Simulation summary

Formula, Symmetry, System, Functional, Result
NbTi2VO8, Cmm2, on the lattice of VHf2NbO8, optB88-vdW, mean density of states in a window of roughly ±0.4 eV centred on E_F 0.324 states/eV per atom; spin polarization around the Fermi energy 96.19 %; largest local spin magnetic moment μ_spin 1.706 Bohr magnetons
HgCuAgGeSe4, Ama2, +2.4% uniaxial strain along [100], OFR2, mean density of states in a window of roughly ±0.4 eV centred on E_F 0.441 states/eV per atom